| Crystal | Space group | System | Functional | Result |
|---|---|---|---|---|
| Ga2HfNb2 | P4/mbm, tetragonal | (100)-oriented surface, 10.5-Å-thick slab | HSE06 | calculated band-gap energy 0.00 eV |
| wolframite-type MgWO4 | P2/c | Cd substituting for W, 1 in 4 | DD-r2SCANH | calculated energy separation between the highest filled and lowest empty states 1.786 eV; total magnetization of the cell 4 Bohr magnetons; largest local spin magnetic moment μ_spin 0.924 Bohr magnetons |